Computed values

- MoCoNi2Si5 in Imm2, no. 44: optPBE-vdW DOS near EF (about ±0.2 eV) 0.539 states/eV per atom
- Co2CuAl2(110) surface in I4/mmm, no. 139, 8.0 Å thick film: rMS-RPBEl DOS near EF (about ±0.2 eV) 0.525 states/eV per atom, near-EF spin polarization -23.38 %, maximum spin magnetic moment on a single atom 1.508 μ_B
- IrF4 (iridium(IV) fluoride) in Fdd2, no. 43: DFT-LDA DOS near EF (about ±0.2 eV) 0.935 states/eV per atom
- TaRu2Fe(110) surface in Fm-3m, no. 225, 6.5 Å thick film: DFT-LDA DOS near EF (about ±0.2 eV) 1.010 states/eV per atom, near-EF spin polarization -11.46 %, maximum spin magnetic moment on a single atom 2.903 μ_B
- W6Ag(10-10) surface in R-3, no. 148, 6.9 Å thick film: HISS DOS near EF (about ±0.2 eV) 0.588 states/eV per atom
- LuAu3 in Pmmn, no. 59: r2SCAN meta-GGA DOS near EF (about ±0.2 eV) 0.317 states/eV per atom
- HfZrNbS6 in P312, no. 149: HSE06+D3(BJ) DOS near EF (about ±0.2 eV) 0.392 states/eV per atom
- La4InTe3(100) surface in I4/mmm, no. 139, 9.6 Å thick film: HSE06 hybrid DFT DOS near EF (about ±0.2 eV) 0.368 states/eV per atom
- Hf4C2AsTe(11-20) surface in P-6m2, no. 187, 5.1 Å thick film: rev-vdW-DF2 DOS near EF (about ±0.2 eV) 0.628 states/eV per atom
- HfNb6Mo2(001) surface in C2/m, no. 12, 9.3 Å thick film: HSE06 hybrid DFT DOS near EF (about ±0.2 eV) 0.673 states/eV per atom
- Cr in Im-3m, (311) surface, 3.8 Å film: MS1 (remark: doubtful) DOS near EF (about ±0.2 eV) 0.751 states/eV per atom, near-EF spin polarization 0.38 %, maximum spin magnetic moment on a single atom 2.674 μ_B
- Pt5Al in P-62m, (10-10) surface, 12.4 Å film: DFT (PBEsol) DOS near EF (about ±0.2 eV) 1.082 states/eV per atom
- SrPd2Sb2, (100)-oriented film, ~14 Å thick: HSE06 hybrid DFT DOS near EF (about ±0.2 eV) 0.359 states/eV per atom
- CsCl-type OsAl: HSEsol DOS near EF (about ±0.2 eV) 0.559 states/eV per atom, Fermi velocity averaged over the Fermi surface 8.039 10⁵ m/s
- NiSi2, (311) film, about 15 Å thick: BEEF-vdW DOS near EF (about ±0.2 eV) 0.211 states/eV per atom
- NbRhPtCu in I-4m2, (100) surface, 3.9 Å film: HSE06 hybrid DFT DOS near EF (about ±0.2 eV) 0.321 states/eV per atom